* wurtzite boron nitride, (10-10)-plane biaxial strain: -2.4%: PBEsol bulk elastic modulus 450 GPa [observed: unstrained BN (wurtzite, P63mc): bulk modulus = 375 GPa]
* Li2PdAl in F-43m: LDA bulk elastic modulus 81 GPa